First-principles data

HSE06 + spin-orbit coupling gives electrons in SrTiO3 in P4mm a Seebeck coefficient α for a doping density of 1e+18/cm³ at 600 K of -654 μV K⁻¹, a Seebeck coefficient α for a doping density of 1e+19/cm³ at 600 K of -457 μV K⁻¹, a Seebeck coefficient α for a doping density of 1e+20/cm³ at 600 K of -273 μV K⁻¹ and a Seebeck coefficient α for a doping density of 1e+21/cm³ at 600 K of -129 μV K⁻¹.
HSE06 + spin-orbit coupling predicts that electrons in AgGaTeSe in I212121 has a Seebeck coefficient α for a doping density of 1e+18/cm³ at 600 K of -308 μV K⁻¹, a Seebeck coefficient α for a doping density of 1e+19/cm³ at 600 K of -136 μV K⁻¹ and a Seebeck coefficient α for a doping density of 1e+20/cm³ at 600 K of -45 μV K⁻¹.
r2SCAN + spin-orbit coupling gives electrons as charge carriers in BaAl2Si2 in No. 139 (remark: The undoped crystal's own electrons and holes change the coefficient by 10 μV/K or more up to 10²¹ per cm³ at 300 K, up to 10²¹ at 600 K and up to 10²¹ at 900 K, and the second set's often at heavier doping and lower temperature too. Those values, of which some even have their sign reversed, hang on the overlap, and on giving electrons and holes the same relaxation time. r2SCAN can close a real gap. HSE06 gives these bands no gap) a Seebeck coefficient α for a doping density of 1e+18/cm³ at 600 K of 2 μV K⁻¹, a Seebeck coefficient α for a doping density of 1e+19/cm³ at 600 K of 2 μV K⁻¹, a Seebeck coefficient α for a doping density of 1e+20/cm³ at 600 K of 2 μV K⁻¹ and a Seebeck coefficient α for a doping density of 1e+21/cm³ at 600 K of 0 μV K⁻¹.
HSE06 + spin-orbit coupling predicts that hole carriers in Ba2Bi2O2S3 in No. 12 has a Seebeck coefficient α for a doping density of 1e+18/cm³ at 600 K of 607 μV K⁻¹, a Seebeck coefficient α for a doping density of 1e+19/cm³ at 600 K of 410 μV K⁻¹, a Seebeck coefficient α for a doping density of 1e+20/cm³ at 600 K of 228 μV K⁻¹ and a Seebeck coefficient α for a doping density of 1e+21/cm³ at 600 K of 86 μV K⁻¹.
HSE06 + spin-orbit coupling predicts that holes in Pb2PdBr6 in P21/c has a Seebeck coefficient α for a doping density of 1e+18/cm³ at 600 K of 707 μV K⁻¹, a Seebeck coefficient α for a doping density of 1e+19/cm³ at 600 K of 509 μV K⁻¹, a Seebeck coefficient α for a doping density of 1e+20/cm³ at 600 K of 311 μV K⁻¹ and a Seebeck coefficient α for a doping density of 1e+21/cm³ at 600 K of 119 μV K⁻¹.
r2SCAN + spin-orbit coupling gives hole carriers in Cu2SnO3 in No. 44 (remark: The undoped crystal's own electrons and holes change the coefficient by 10 μV/K or more up to 10²¹ per cm³ at 300 K, up to 10²¹ at 600 K and up to 10²¹ at 900 K, and the second set's often at heavier doping and lower temperature too. Those values, of which some even have their sign reversed, hang on the overlap, and on giving electrons and holes the same relaxation time. r2SCAN can close a real gap. HSE06 gives these bands no gap) a Seebeck coefficient α for a doping density of 1e+18/cm³ at 600 K of -15 μV K⁻¹, a Seebeck coefficient α for a doping density of 1e+19/cm³ at 600 K of -14 μV K⁻¹, a Seebeck coefficient α for a doping density of 1e+20/cm³ at 600 K of -8 μV K⁻¹ and a Seebeck coefficient α for a doping density of 1e+21/cm³ at 600 K of 45 μV K⁻¹.
HSE06 + spin-orbit coupling gives electrons as charge carriers in KZnB3O6 in No. 2 a Seebeck coefficient α for a doping density of 1e+18/cm³ at 600 K of -515 μV K⁻¹, a Seebeck coefficient α for a doping density of 1e+19/cm³ at 600 K of -319 μV K⁻¹ and a Seebeck coefficient α for a doping density of 1e+20/cm³ at 600 K of -140 μV K⁻¹.
r2SCAN + spin-orbit coupling gives electrons as charge carriers in BaCuSb in No. 194 (remark: The undoped crystal's own electrons and holes change the coefficient by 10 μV/K or more up to 10²⁰ per cm³ at 300 K, up to 10²⁰ at 600 K and up to 10²¹ at 900 K, and the second set's often at heavier doping and lower temperature too. Those values, of which some even have their sign reversed, hang on the overlap, and on giving electrons and holes the same relaxation time. r2SCAN can close a real gap. HSE06 gives these bands no gap) a Seebeck coefficient α for a doping density of 1e+18/cm³ at 600 K of -6 μV K⁻¹, a Seebeck coefficient α for a doping density of 1e+19/cm³ at 600 K of -10 μV K⁻¹, a Seebeck coefficient α for a doping density of 1e+20/cm³ at 600 K of -42 μV K⁻¹ and a Seebeck coefficient α for a doping density of 1e+21/cm³ at 600 K of -81 μV K⁻¹.
HSE06 + spin-orbit coupling gives electrons as charge carriers in Cu2HgGeSe3S in No. 8 a Seebeck coefficient α for a doping density of 1e+18/cm³ at 600 K of -286 μV K⁻¹, a Seebeck coefficient α for a doping density of 1e+19/cm³ at 600 K of -122 μV K⁻¹ and a Seebeck coefficient α for a doping density of 1e+20/cm³ at 600 K of -72 μV K⁻¹.
HSE06 + spin-orbit coupling predicts that holes in Hf(AsO4)F in C2/m (remark: The holes are so heavy that they may hop rather than move in bands, which the calculation assumes) has a Seebeck coefficient α for a doping density of 1e+18/cm³ at 600 K of 838 μV K⁻¹, a Seebeck coefficient α for a doping density of 1e+19/cm³ at 600 K of 640 μV K⁻¹, a Seebeck coefficient α for a doping density of 1e+20/cm³ at 600 K of 441 μV K⁻¹ and a Seebeck coefficient α for a doping density of 1e+21/cm³ at 600 K of 243 μV K⁻¹.
HSE06 + spin-orbit coupling gives electrons as charge carriers in PbZrO3 in No. 38 a Seebeck coefficient α for a doping density of 1e+18/cm³ at 600 K of -526 μV K⁻¹, a Seebeck coefficient α for a doping density of 1e+19/cm³ at 600 K of -329 μV K⁻¹, a Seebeck coefficient α for a doping density of 1e+20/cm³ at 600 K of -148 μV K⁻¹ and a Seebeck coefficient α for a doping density of 1e+21/cm³ at 600 K of -45 μV K⁻¹.
r2SCAN + spin-orbit coupling gives electrons in GaOF in P41212 a Seebeck coefficient α for a doping density of 1e+18/cm³ at 600 K of -456 μV K⁻¹, a Seebeck coefficient α for a doping density of 1e+19/cm³ at 600 K of -262 μV K⁻¹ and a Seebeck coefficient α for a doping density of 1e+20/cm³ at 600 K of -99 μV K⁻¹.
r2SCAN + spin-orbit coupling gives holes in C7H7CaNO6 in C2/c (remark: The holes are so heavy that they may hop rather than move in bands, which the calculation assumes) a Seebeck coefficient α for a doping density of 1e+18/cm³ at 600 K of 799 μV K⁻¹, a Seebeck coefficient α for a doping density of 1e+19/cm³ at 600 K of 601 μV K⁻¹, a Seebeck coefficient α for a doping density of 1e+20/cm³ at 600 K of 402 μV K⁻¹ and a Seebeck coefficient α for a doping density of 1e+21/cm³ at 600 K of 204 μV K⁻¹.
r2SCAN + spin-orbit coupling predicts that electrons in SrPt4As6 in C2/c (remark: The undoped crystal's own electrons and holes change the coefficient by 10 μV/K or more up to 10¹⁹ per cm³ at 600 K and up to 10¹⁹ at 900 K, and the second set's often at heavier doping and lower temperature too. Those values hang on the gap, and on giving electrons and holes the same relaxation time. r2SCAN usually makes a gap too narrow. HSE06 gives these bands a gap of 0.49 eV) has a Seebeck coefficient α for a doping density of 1e+18/cm³ at 600 K of -132 μV K⁻¹, a Seebeck coefficient α for a doping density of 1e+19/cm³ at 600 K of -284 μV K⁻¹, a Seebeck coefficient α for a doping density of 1e+20/cm³ at 600 K of -141 μV K⁻¹ and a Seebeck coefficient α for a doping density of 1e+21/cm³ at 600 K of -43 μV K⁻¹.
r2SCAN + spin-orbit coupling gives electrons in PbTaF7 in P21/m a Seebeck coefficient α for a doping density of 1e+18/cm³ at 600 K of -708 μV K⁻¹, a Seebeck coefficient α for a doping density of 1e+19/cm³ at 600 K of -510 μV K⁻¹, a Seebeck coefficient α for a doping density of 1e+20/cm³ at 600 K of -313 μV K⁻¹ and a Seebeck coefficient α for a doping density of 1e+21/cm³ at 600 K of -128 μV K⁻¹.
r2SCAN + spin-orbit coupling gives electrons as charge carriers in SnF3 in No. 225 a Seebeck coefficient α for a doping density of 1e+18/cm³ at 600 K of -620 μV K⁻¹, a Seebeck coefficient α for a doping density of 1e+19/cm³ at 600 K of -422 μV K⁻¹, a Seebeck coefficient α for a doping density of 1e+20/cm³ at 600 K of -230 μV K⁻¹ and a Seebeck coefficient α for a doping density of 1e+21/cm³ at 600 K of -79 μV K⁻¹.